We ran r2SCAN+rVV10 on Na3PSe4 [P-42_1c] and found that its E_form is -0.9 eV/atom.
We ran r2SCAN meta-GGA on ReTcAlB2 [Cmcm] and found that its E_form is -0.4 eV/atom.
When CaThTa2O8 [C2] is calculated with r2SCAN meta-GGA, the E_form is -3.5 eV/atom.
We ran r2SCAN+U on Pb2MoO4 [P2_1/c] and found that its E_form is -1.6 eV/atom.